Calculated properties

* ScRuRhGa intermetallic (#47): r2SCAN unscreened intraband plasma energy 5.03 eV, lowest principal unscreened plasma frequency 4.94 eV, lowest plasmon excitation energy 15.11 eV, total solar absorptance of an opaque surface 48 %, T_vis of a 10 nm film 26 %, spectral width of the hyperbolic regime 0.00 eV
* radium zinc oxide RaZnO2 (#152): r2SCAN shifted to the HSE06 gap photon energy hν at the 1 per micron onset of direct absorption 3.44 eV, computed optical absorption onset relative to E_g 0.05 eV, photon energy hν at the 10 per micron onset of direct absorption 4.36 eV, absorption coefficient at 589 nm from direct transitions 0.00 per μm, maximum theoretical PV efficiency for a 0.5-micrometer-thick absorber (direct absorption only) 1.4 %
* KO8S2Y (#147): r2SCAN V_zz at the S nucleus -3.39 ×10²¹ V/m², η_Q(S) 0.00, S quadrupolar coupling constant C_Q (absolute value) 5.69 MHz, highest S NQR frequency 2.84 MHz
* barium strontium palladium oxide BaSrPdO4 (#107): r2SCAN formation enthalpy -2.00 eV per atom
* RhCu3 intermetallic (#65): r2SCAN closest Cu–Cu contact distance 2.57 Å, NN Rh–Cu separation 2.57 Å
* silver copper fluoride AgCu2F8 (#14): r2SCAN effective mass of electrons at an angle of 13° to the normal of the ab plane 5.1 m₀
* barium palladium germanide BaPdGe2 (#59): r2SCAN average Bader charge of Ba 1.23 e, average Bader charge of Pd -0.70 e, average Bader charge of Ge -0.27 e
* YPSe3S (P-1): r2SCAN+rVV10 elastic constant C45 -1.0 GPa, elastic constant C46 -2.7 GPa, elastic constant C56 3.9 GPa
* Ca5PbSe6 (C2/m): r2SCAN+rVV10 average Bader charge of Ca 1.50 e, average Bader charge of Pb 0.96 e, average Bader charge of Se -1.41 e
* vanadium oxide VO2 (#12): GW (G0W0 from HSE06) computed E_g^dir 2.66 eV, bandgap calculated with spin–orbit coupling (SOC) 2.14 eV, energy separation between the spin-up and spin-down valence band maxima 2.01 eV, energy separation between the spin-up and spin-down conduction band minima 0.37 eV, renormalisation factor Z at the valence-band maximum 0.74, quasiparticle weight at the conduction band minimum 0.74 [observed: VO2 (monoclinic M1, P21/c): band gap = 0.7 eV (approximate, insulating phase below 68 C)]
* Y2ScPd2 (P4/mbm): r2SCAN imaginary dielectric function ε_2 (interband only) at 3 eV 7.8, imaginary dielectric function ε_2 (interband only) at 5 eV 5.2
* strontium silver rhodium oxide SrAg3Rh4O12 (#204): r2SCAN g(E_F) 0.34 per eV per atom
* Mg6IrBi2 intermetallic (#189): r2SCAN average Bader charge of Mg 1.50 e, average Bader charge of Ir -4.57 e, average Bader charge of Bi -2.21 e
* Ti2V11 intermetallic (#166): r2SCAN closest V–V contact distance 2.33 Å, NN Ti–V separation 2.85 Å
* Y2Ni3 (Immm): r2SCAN V/N 17.3 Å³/atom
* barium copper iron fluoride Ba2Cu2FeF12 (#2): r2SCAN+U compression modulus 65 GPa
* Cl2S2TbTm (#25): r2SCAN+rVV10 formation enthalpy -2.54 eV per atom
* strontium selenide SrSe2 (#62): HSE06 computed band-gap energy 0.93 eV
* barium tungsten nitride Ba3WN3 (#176): r2SCAN+rVV10 imaginary dielectric function ε_2 (interband only) at 3 eV 4.5, imaginary dielectric function ε_2 (interband only) at 5 eV 5.7
* strontium bismuth aluminum oxide SrBi2Al2O7 (#155): HSE06 computed band-gap energy 4.59 eV
* TaMn3Pt12 (P4/mmm): r2SCAN V_zz at the Ta nucleus -2.57 ×10²¹ V/m², η_Q(Ta) 0.00, Ta quadrupolar coupling constant C_Q (absolute value) 197 MHz, highest Ta NQR frequency 42.2 MHz
* Cu2LaO4Sb2Se2 (#139): r2SCAN+rVV10 plasma frequency 1.97 eV, rms electron group velocity at E_F 3.64 ×10⁵ m/s, product of electrical resistivity ρ and carrier mean free path λ 47.6 ×10⁻¹⁶ Ω m², lowest plasma frequency ω_p 0.60 eV, max. plasma freq. 2.37 eV, electrical resistivity times electron mean free path (ρ·λ) for transport along the best axis 33.0 ×10⁻¹⁶ Ω m²
* Sc4CuZn2Al (R-3m): r2SCAN elastic constant C11 163 GPa, elastic constant C12 57.2 GPa, elastic constant C13 33.8 GPa, elastic constant C33 187 GPa, elastic constant C44 43.4 GPa, elastic constant C14 -21.7 GPa
* Fe2Co intermetallic (#164): r2SCAN average Bader charge of Fe 0.13 e, average Bader charge of Co -0.26 e